Computed values

formula	space group	theory	electron density of states mass [m_e]	effective density of conduction states at 300 K [per cm³]	distance to the next conduction band [eV]	hole mass [m_e]	hole density of states mass [m_e]	effective density of valence states at 300 K [per cm³]
Er2O2S	P-3m1	DFT-r2SCAN	1.1	2.7e+19	2.29	1.0	2.9	1.2e+20